| crystal | space group | system | functional | result |
|---|---|---|---|---|
| TiNbCo6 | No. 225 | Hf_Ti defect, 1 out of 4 | HSE06 | density of electronic states g(E) within roughly 0.4 eV on either side of the Fermi level 0.310 states/eV per atom |
| VCu5Al2 | No. 47 | - | LDA | density of electronic states g(E) within roughly 0.4 eV on either side of the Fermi level 0.433 states/eV per atom; maximum spin magnetic moment on a single atom 1.218 Bohr magnetons |
| TaW3Se5Te3 | No. 156 | P_Se defect (site 1 of 5), 1 out of 15 | rVV10 | density of electronic states g(E) within roughly 0.4 eV on either side of the Fermi level 0.366 states/eV per atom |
| Zr4NbCN4 | No. 166 | neutral v_Zr defect (next to 6 N), supercell size: 30 atoms | r2SCAN | density of electronic states g(E) within roughly 0.4 eV on either side of the Fermi level 0.249 states/eV per atom |
| TiSn2PtSe8 | No. 1 | neutral v_Se defect (site 3 of 8), supercell size: 24 atoms | rVV10 | density of electronic states g(E) within roughly 0.4 eV on either side of the Fermi level 0.313 states/eV per atom |
| Hf6PtSe2 | No. 157 | I_Se defect, 1 out of 12 | r2SCAN+SOC | density of electronic states g(E) within roughly 0.4 eV on either side of the Fermi level 0.536 states/eV per atom |
| GdB4 | P4/mbm | Ga substituting for B (site 3 of 3), 1 in 32 | HSE06 | density of electronic states g(E) within roughly 0.4 eV on either side of the Fermi level 0.103 states/eV per atom; DOS spin polarization near EF -7.26 %; net μ_spin per cell 56.18 Bohr magnetons; maximum spin magnetic moment on a single atom 7.024 Bohr magnetons |
| Zr6CoIn2 | P-62m | Mg substituting for In, 25% Mg | LDA | density of electronic states g(E) within roughly 0.4 eV on either side of the Fermi level 1.171 states/eV per atom |